DFT results

Within DFT-LDA, Al-doped rutile TiO₂ with 2 Al replacing Ti and 1 O vacancy per 8 formula units (film orientation: (001), biaxial strain: 0%, space group: Cm, configuration: lowest in energy found, axes: ideal rutile with a ≤ b, conditions: single domain, 0 K, fixed strain) (remark: the same calculation in r2SCAN+rVV10 missed its lab check; r2SCAN+rVV10 missed a lab check of how strain shifts anatase's soft mode; undoped rutile TiO2 comes out much too soft) is found to have a polarisation response to a 1 MV/cm field normal to the film, in the more polarisable sense of 5.97 μC/cm² and a capacitive energy density at 1 MV/cm (E ⊥ film plane, softer bias direction) of 2.99 J/cm³.

rutile TiO2 with 1 Mg for Ti and 1 O vacancy in 8 formula units (lowest arrangement found, (110) film clamped to the lattice of IrO2, space group P1, the ideal rutile cell's axes a ≤ b, single domain at 0 K and fixed strain) was studied in DFT-LDA (remark: the same calculation in r2SCAN+rVV10 missed its lab check; functionals disagree on whether it's polar; for one orientation of the dopants; the cell is polar, so this may be a frozen ferroelectric's response; r2SCAN+rVV10 missed a lab check of how strain shifts anatase's soft mode; undoped rutile TiO2 comes out much too soft), where its polarisation response to a 1 MV/cm field normal to the film, in the more polarisable sense equals 5.47 μC/cm² and its capacitive energy density at 1 MV/cm (E ⊥ film plane, softer bias direction) equals 2.72 J/cm³.

rutile TiO2 with 1 Mg for Ti and 1 O vacancy in 8 formula units (lowest arrangement found, (001) film at -2% biaxial strain, space group Cm, the ideal rutile cell's axes a ≤ b, single domain at 0 K and fixed strain) was studied in DFT-LDA (remark: the same calculation in r2SCAN+rVV10 missed its lab check; the cell is polar, so this may be a frozen ferroelectric's response; r2SCAN+rVV10 missed a lab check of how strain shifts anatase's soft mode; undoped rutile TiO2 comes out much too soft), where its polarisation response to a 1 MV/cm field normal to the film, in the more polarisable sense equals 6.51 μC/cm² and its capacitive energy density at 1 MV/cm (E ⊥ film plane, softer bias direction) equals 3.21 J/cm³.

Ba-doped SrTiO₃ perovskite (3 Ba replacing Sr per 4 f.u.) (lowest arrangement found, (111) film at +2% biaxial strain, space group Pm, pseudocubic axes a ≤ b ≤ c, single domain at 0 K and fixed strain) was studied in r²SCAN+rVV10 with PBEsol's Born charges and ε∞ (remark: this method missed its lab check; for one orientation of the dopants; the cell is polar, so this may be a frozen ferroelectric's response; r2SCAN+rVV10 missed a lab check of how strain shifts anatase's soft mode; omits the quantum motion that keeps real SrTiO3 non-polar), where its polarisation response to a 1 MV/cm field normal to the film, in the more polarisable sense equals 3.65 μC/cm² and its capacitive energy density at 1 MV/cm (E ⊥ film plane, softer bias direction) equals 1.82 J/cm³.

Within r²SCAN+rVV10 with PBEsol's Born charges and ε∞, Sc-doped rutile TiO₂ with 2 Sc replacing Ti and 1 O vacancy per 8 formula units (most stable configuration found, pseudomorphic (110) film on MoO₂, Cm symmetry, parent rutile axes a ≤ b, monodomain, 0 K, fixed strain) (remark: this method missed its lab check; for one orientation of the dopants; r2SCAN+rVV10 missed a lab check of how strain shifts anatase's soft mode; undoped rutile TiO2 comes out much too soft) is found to have a polarisation response to a 1 MV/cm field normal to the film, in the more polarisable sense of 0.83 μC/cm² and a capacitive energy density at 1 MV/cm (E ⊥ film plane, softer bias direction) of 0.42 J/cm³.

Within DFT (PBEsol), rock-salt MgO with 2 Be for Mg in 16 formula units (one quasi-random cell, (001) film at -2% biaxial strain, space group P1, pseudocubic axes a ≤ b, single domain at 0 K and fixed strain) (remark: not checked against measurements; r2SCAN+rVV10 missed a lab check of how strain shifts anatase's soft mode; r2SCAN+rVV10 misses the rise in permittivity seen in real (Be,Mg)O films) is found to have a polarisation response to a 1 MV/cm field normal to the film, in the more polarisable sense of 0.99 μC/cm² and a capacitive energy density at 1 MV/cm (E ⊥ film plane, softer bias direction) of 0.50 J/cm³.